First-principles data

[transition-state theory on optB88-vdW//r2SCAN+rVV10] clean W(110) surface, reaction [C6H5N]H* + Mo(NtBu)2(NMe2)2 → [C6H5N]Mo(NtBu)2(NMe2)* + HNMe2 (Mo(NtBu)2(NMe2)2 = bis(tert-butylimido)bis(dimethylamido)molybdenum) at a full inhibitor layer of aniline (bound by aniline → C6H6N* + ½ H2; 2.0 per nm²), lateral cell area 1.48 nm², under 10 Pa of gas (remark: not checked against measurements; from a constrained structure, not a true saddle; with estimated vibrations): log10 of the net rate per site in s⁻¹, ignoring competing reactions (150 °C) = 4.0, log10 of the net rate per site in s⁻¹, ignoring competing reactions (250 °C) = 2.5, log10 of the net rate per site in s⁻¹, ignoring competing reactions (350 °C) = 1.1
[transition-state theory on HSE06-D3(BJ)//r2SCAN+rVV10] amorphous HfO2 film surface with an areal OH density of 6.7/nm², reaction HfCl4 → HfCl3* + Cl* at a full inhibitor layer of ethanethiol (bound by EtSH + OH* → C2H5S* + H2O; 3.3 per nm²), lateral cell area 1.19 nm², under 10 Pa of gas (remark: not checked against measurements; from a constrained structure, not a true saddle; one patch of a glass that a learned potential made; the product can fall back, so it assumes a further step that takes 1 s; the top may be a constrained point on the way into the layer; with estimated vibrations): log10 of the net rate per site in s⁻¹, ignoring competing reactions (150 °C) = -2.6, log10 of the net rate per site in s⁻¹, ignoring competing reactions (250 °C) = -1.9, log10 of the net rate per site in s⁻¹, ignoring competing reactions (350 °C) = -2.4
[transition-state theory on optB88-vdW//r2SCAN+rVV10] bare Si(100) slab with buckled Si–Si dimers in p(2×2) periodicity, reaction Ge2H6 → GeH3* + GeH3*, lateral cell area 1.18 nm², under 10 Pa of gas (remark: r2SCAN+rVV10 missed its lab check on sticking probabilities; a lower path may exist; other bonds change too; with estimated vibrations): log10 of the net rate per site in s⁻¹, ignoring competing reactions (150 °C) = 2.1, log10 of the net rate per site in s⁻¹, ignoring competing reactions (250 °C) = 2.0, log10 of the net rate per site in s⁻¹, ignoring competing reactions (350 °C) = 2.0, log10 of the net rate per site in s⁻¹, ignoring competing reactions (450 °C) = 2.1
[transition-state theory on optB88-vdW//r2SCAN+rVV10] OH- and NH-terminated β-Si3N4(0001) (6.0 OH/nm², 6.0 NH/nm²), reaction O-H* + HfCl4 → O-HfCl3* + HCl at a full inhibitor layer of bis(dimethylamino)dimethylsilane (bound by SiMe2(NMe2)2 + H* → SiC4H12N* + C2H7N; 2.0 per nm²), less one molecule per cell,, lateral cell area 1.50 nm², under 10 Pa of gas (remark: not checked against measurements; from a constrained structure, not a true saddle; the slab has a lower form; with estimated vibrations): log10 of the net rate per site in s⁻¹, ignoring competing reactions (150 °C) = -4.1, log10 of the net rate per site in s⁻¹, ignoring competing reactions (250 °C) = -0.9, log10 of the net rate per site in s⁻¹, ignoring competing reactions (350 °C) = 1.1
[transition-state theory on ωB97M-V//r2SCAN+rVV10] methylated amorphous SiO2 (a model of SiOCH), with 2.8 Si-CH3 and 1.4 OH per nm², reaction O-H* + SiMe3(NMe2) → O-SiMe3* + HNMe2 (SiMe3(NMe2) = (dimethylamino)trimethylsilane), 1.45 nm² cell, gas at 10 Pa (remark: r2SCAN+rVV10 missed its lab check on sticking probabilities; one patch of a glass that a learned potential made; the slab may have a lower form): log10 of the net rate per site in s⁻¹, ignoring competing reactions (150 °C) = 0.1, log10 of the net rate per site in s⁻¹, ignoring competing reactions (250 °C) = -0.4, log10 of the net rate per site in s⁻¹, ignoring competing reactions (350 °C) = -0.6, log10 of the net rate per site in s⁻¹, ignoring competing reactions (450 °C) = -0.8
[transition-state theory on r2SCAN+rVV10] native oxide of tungsten, modeled as amorphous WO3 with 4.1 OH per nm², reaction O-H* + Ru(EtCp)2 → O-Ru(EtCp)* + EtCpH (Ru(EtCp)2 = bis(ethylcyclopentadienyl)ruthenium) at a full inhibitor layer of trimethoxy(propyl)silane (bound by Si(nPr)(OMe)3 + H* → SiC5H13O2* + CH4O; 2.0 per nm²), less one molecule per cell,, lateral cell area 1.46 nm², under 10 Pa of gas (remark: not checked against measurements; from a constrained structure, not a true saddle; one patch of a glass that a learned potential made; with estimated vibrations): log10 of the net rate per site in s⁻¹, ignoring competing reactions (150 °C) = -6.9, log10 of the net rate per site in s⁻¹, ignoring competing reactions (250 °C) = -4.7, log10 of the net rate per site in s⁻¹, ignoring competing reactions (350 °C) = -3.3
[transition-state theory on HSE06-D3(BJ)//r2SCAN+rVV10] amorphous Al2O3 film surface with an areal OH density of 7.2/nm², reaction O-H* + Mo(MeCp)(CO)2(NO) → O-Mo(CO)2(NO)* + MeCpH (Mo(MeCp)(CO)2(NO) = dicarbonyl(methylcyclopentadienyl)(nitrosyl)molybdenum) at a full inhibitor layer of aniline (bound by aniline + OH* → C6H6N* + H2O; 4.5 per nm²), lateral cell area 1.11 nm², under 10 Pa of gas (remark: not checked against measurements; from a constrained structure, not a true saddle; one patch of a glass that a learned potential made; the final products' energy is unknown; the slab has a lower form; with estimated vibrations): log10 of the net rate per site in s⁻¹, ignoring competing reactions (150 °C) = -87.1, log10 of the net rate per site in s⁻¹, ignoring competing reactions (250 °C) = -70.9, log10 of the net rate per site in s⁻¹, ignoring competing reactions (350 °C) = -59.9
[transition-state theory on optB88-vdW//r2SCAN+rVV10] clean Cu(111) surface, reaction [C4H10N]* + Hf(NMe2)4 → NMe2* + [C4H10N]Hf(NMe2)3 (Hf(NMe2)4 = tetrakis(dimethylamido)hafnium) at a full inhibitor layer of butylamine (bound by BuNH2 → C4H10N* + ½ H2; 6.1 per nm²), less one molecule per cell,, lateral cell area 1.48 nm², under 10 Pa of gas (remark: not checked against measurements; a higher saddle may lie on the way; an inhibitor lifts off the surface, over an unknown barrier; from a constrained structure, not a true saddle; includes a rearrangement of the surface; the top may be a constrained point on the way into the layer; with estimated vibrations): log10 of the net rate per site in s⁻¹, ignoring competing reactions (150 °C) = -16.4, log10 of the net rate per site in s⁻¹, ignoring competing reactions (250 °C) = -14.3, log10 of the net rate per site in s⁻¹, ignoring competing reactions (350 °C) = -12.8
[transition-state theory on r2SCAN+rVV10] pristine (100) surface of TiN, reaction Mo(NMe2)4 → C8H23MoN4* + H* (by C-H scission, on the surface's metal atoms; Mo(NMe2)4 = tetrakis(dimethylamido)molybdenum) at a full inhibitor layer of aniline (bound by aniline → C6H6N* + ½ H2; 4.5 per nm²), lateral cell area 1.78 nm², under 10 Pa of gas (remark: not checked against measurements; from a constrained structure, not a true saddle; its electronic state is in doubt; the final products' energy is unknown; the inhibitors move aside, over an unknown barrier; with estimated vibrations): log10 of the net rate per site in s⁻¹, ignoring competing reactions (150 °C) = -50.0, log10 of the net rate per site in s⁻¹, ignoring competing reactions (250 °C) = -41.7, log10 of the net rate per site in s⁻¹, ignoring competing reactions (350 °C) = -36.1
[transition-state theory on r2SCAN+rVV10] clean Ru(0001) surface, reaction Hf(MeCp)2Me(OMe) → Hf(MeCp)2(OMe)* + Me* (Hf(MeCp)2Me(OMe) = methoxo(methyl)bis(methylcyclopentadienyl)hafnium) at a full inhibitor layer of bis(dimethylamino)dimethylsilane (bound by SiMe2(NMe2)2 → SiC6H17N2* + ½ H2; 1.9 per nm²), lateral cell area 1.57 nm², under 10 Pa of gas (remark: not checked against measurements; a product has no bond to the surface, and might desorb; an unconfirmed saddle; the inhibitors move aside, over an unknown barrier; the product can fall back, so it assumes a further step that takes 1 s; with estimated vibrations): log10 of the net rate per site in s⁻¹, ignoring competing reactions (150 °C) = -18.5, log10 of the net rate per site in s⁻¹, ignoring competing reactions (250 °C) = -18.4, log10 of the net rate per site in s⁻¹, ignoring competing reactions (350 °C) = -18.2
[transition-state theory on HSE06-D3(BJ)//r2SCAN+rVV10] amorphous Ta2O5 film surface with an areal OH density of 4.7/nm², reaction C4H12NOSi* + H* → C4H13NOSi at a full inhibitor layer of bis(dimethylamino)dimethylsilane (bound by SiMe2(NMe2)2 + H* → SiC4H12N* + C2H7N; 3.1 per nm²), cell footprint 1.27 nm² (remark: r2SCAN+rVV10 missed its lab check on layers' densities and losses; one patch of a glass that a learned potential made; the loss may only thin the layer; the slab has a lower form): log10 of the net rate per site in s⁻¹, ignoring competing reactions (150 °C) = -5.0, log10 of the net rate per site in s⁻¹, ignoring competing reactions (250 °C) = -0.1, log10 of the net rate per site in s⁻¹, ignoring competing reactions (350 °C) = 3.2, log10 of the net rate per site in s⁻¹, ignoring competing reactions (450 °C) = 5.5
[transition-state theory on rev-vdW-DF2//r2SCAN+rVV10] bare C54-TiSi2(001), reaction [C4H9S]* + MoCl5 → Cl* + [C4H9S]MoCl4 at a full inhibitor layer of butanethiol (bound by BuSH → C4H9S* + H*; 5.1 per nm²), 1.57 nm² cell, gas at 10 Pa (remark: not checked against measurements; each molecule is taken to wait as the bound ion; from a constrained structure, not a true saddle; other bonds change too; the adsorbed precursor is ionized, so this holds only at about one per cell; the slab has a lower form; with estimated vibrations): log10 of the net rate per site in s⁻¹, ignoring competing reactions (250 °C) = -6.5, log10 of the net rate per site in s⁻¹, ignoring competing reactions (400 °C) = -5.6, log10 of the net rate per site in s⁻¹, ignoring competing reactions (550 °C) = -5.0
[transition-state theory on optB88-vdW//r2SCAN+rVV10] disordered RuO2 layer on Ru(0001), with 3.8 OH per nm² (a model of ruthenium's native oxide), reaction MoCl5 → MoCl4* + Cl* at a full inhibitor layer of bis(dimethylamino)dimethylsilane (bound by SiMe2(NMe2)2 + H* → SiC4H12N* + C2H7N; 1.9 per nm²), 1.57 nm² cell, gas at 10 Pa (remark: not checked against measurements; from a constrained structure, not a true saddle; its electronic state is in doubt; one patch of a glass that a learned potential made; other bonds change too; the adsorbed precursor is ionized, so this holds only at about one per cell; the product can fall back, so it assumes a further step that takes 1 s; with estimated vibrations): log10 of the net rate per site in s⁻¹, ignoring competing reactions (250 °C) = 1.8, log10 of the net rate per site in s⁻¹, ignoring competing reactions (400 °C) = -1.9, log10 of the net rate per site in s⁻¹, ignoring competing reactions (550 °C) = -4.1
[transition-state theory on optB88-vdW//r2SCAN+rVV10] bare Co(0001), reaction BuPO3H2 → O2P(OH)Bu* + H* (by O-H scission; BuPO3H2 = butylphosphonic acid), 1.47 nm² cell, gas at 10 Pa (remark: r2SCAN+rVV10 missed its lab check on sticking probabilities; assumes that the H is carried off): log10 of the net rate per site in s⁻¹, ignoring competing reactions (150 °C) = 4.3, log10 of the net rate per site in s⁻¹, ignoring competing reactions (250 °C) = 4.3, log10 of the net rate per site in s⁻¹, ignoring competing reactions (350 °C) = 4.3, log10 of the net rate per site in s⁻¹, ignoring competing reactions (450 °C) = 4.2
[transition-state theory on ωB97M-V//r2SCAN+rVV10] monoclinic ZrO2(-111), hydroxylated (4.5 bridging OH per nm²), reaction C6H11* + H2O → C6H12O + H* at a full inhibitor layer of 3-hexyne (bound by hexyne + H* → C6H11*; 3.0 per nm²), lateral cell area 1.33 nm², under 10 Pa of gas (remark: r2SCAN+rVV10 missed its lab check on layers' densities and losses; a higher saddle may lie on the way; with estimated vibrations): log10 of the net rate per site in s⁻¹, ignoring competing reactions (150 °C) = -21.0, log10 of the net rate per site in s⁻¹, ignoring competing reactions (250 °C) = -15.8, log10 of the net rate per site in s⁻¹, ignoring competing reactions (350 °C) = -13.1, log10 of the net rate per site in s⁻¹, ignoring competing reactions (450 °C) = -11.2
[transition-state theory on r2SCAN+rVV10] amorphous TiO2 film surface with an areal OH density of 4.1/nm², reaction O-[C5H13O2Si]* + MoCl5 → O-MoCl4* + [C5H13O2Si]Cl* at a full inhibitor layer of trimethoxy(propyl)silane (bound by Si(nPr)(OMe)3 + H* → SiC5H13O2* + CH4O; 2.0 per nm²), less one molecule per cell,, lateral cell area 1.46 nm², under 10 Pa of gas (remark: not checked against measurements; from a constrained structure, not a true saddle; one patch of a glass that a learned potential made; the product can fall back, so it assumes a further step that takes 1 s; the true top may be higher; with estimated vibrations): log10 of the net rate per site in s⁻¹, ignoring competing reactions (250 °C) = -2.8, log10 of the net rate per site in s⁻¹, ignoring competing reactions (400 °C) = -4.9, log10 of the net rate per site in s⁻¹, ignoring competing reactions (550 °C) = -6.6